Calculated properties

compound & symmetry & system & functional & remark & ΔE$_{sub}$ [eV] \\
\hline
Ca$_{2}$AlGeAs & P$\bar{1}$, No. 2 & phosphorus incorporated on the arsenic sublattice (PAs), site fraction 1/6 & HSE06 & - & 0.0 \\
MgCd3Zn2O6 & Pm & La substituting for Mg, 1 in 4 & PBEsol & - & -2.1 \\
Tl2Te3 & C2/m & Se substituting for Te (4-fold site), 1 in 18 & optB88-vdW & doubtful: it includes the strain energy of another functional's geometry & 0.1 \\
Zr$_{3}$NiCu$_{2}$Al$_{3}$ & P31m, No. 157 & zinc incorporated on the copper sublattice (ZnCu), site fraction 1/6 & r²SCAN & - & -0.2 \\
CaGa4O7 & C2/c & Ti substituting for Ga (site 2 of 2), 1 in 8 & HSE06 & doubtful: it includes the strain energy of another functional's geometry & -2.1 \\
Hf$_{2}$PdAl$_{3}$ & P6$_{3}$/mmc, No. 194 & silicon incorporated on the aluminum sublattice (SiAl), site fraction 1/18 & PBEsol & - & -0.3 \\
rhombohedral Ba$_{2}$BiTaO$_{6}$ & - & zirconium incorporated on the bismuth sublattice (ZrBi), site fraction 1/4 & OFR2 & doubtful: it includes the strain energy of another functional's geometry & -5.0 \\
chalcopyrite ZnSnP2 & I-42d & Br substituting for P, 1 in 16 & PET-MAD-S 1.6 (machine-learned potential) & - & 0.8 \\